{"compound": "NiPtCuAl", "space_group": "P4/nmm", "method": "phonons alone in r2SCAN, at 300 K", "electron λ_mfp (300 K, r2SCAN) [nm]": 22.6}
{"compound": "rhombohedral Cu2Li3P2", "space_group": "R-3m", "method": "phonons alone in r2SCAN, at 300 K", "electron λ_mfp (300 K, r2SCAN) [nm]": 20.7}
{"compound": "rhombohedral As2CaCu2Li2", "space_group": "R-3m", "method": "phonons alone in r2SCAN, at 300 K", "electron λ_mfp (300 K, r2SCAN) [nm]": 13.7}
{"compound": "orthorhombic CaGa2Pd", "space_group": "Cmcm", "method": "phonons alone in r2SCAN, at 300 K", "electron λ_mfp (300 K, r2SCAN) [nm]": 6.0}
{"compound": "tetragonal Ag2Si2Yb", "space_group": "I4/mmm", "method": "phonons alone in r2SCAN, at 300 K", "electron λ_mfp (300 K, r2SCAN) [nm]": 13.7}
{"compound": "CsCl-type MgRh", "space_group": "Pm-3m", "method": "phonons alone in r2SCAN, at 300 K", "electron λ_mfp (300 K, r2SCAN) [nm]": 18.1}
{"compound": "tetragonal N3Ta2", "space_group": "P-4m2", "method": "phonons alone in r2SCAN, at 300 K", "electron λ_mfp (300 K, r2SCAN) [nm]": 3.4}
{"compound": "cubic Cu2GeLi", "space_group": "Fm-3m", "method": "phonons alone in r2SCAN, at 300 K", "electron λ_mfp (300 K, r2SCAN) [nm]": 14.2}
{"compound": "hexagonal BaBiPd", "space_group": "P6_3/mmc", "method": "phonons alone in r2SCAN, at 300 K", "electron λ_mfp (300 K, r2SCAN) [nm]": 6.4}
{"compound": "hexagonal Cu2NaP2Sr", "space_group": "P-6m2", "method": "phonons alone in r2SCAN, at 300 K", "electron λ_mfp (300 K, r2SCAN) [nm]": 14.9}
{"compound": "cubic AlLi2Pd", "space_group": "F-43m", "method": "phonons alone in r2SCAN, at 300 K", "electron λ_mfp (300 K, r2SCAN) [nm]": 11.5}
{"compound": "Na2PtH2", "space_group": "I4/mmm", "method": "phonons alone in r2SCAN, at 300 K", "electron λ_mfp (300 K, r2SCAN) [nm]": 40.5}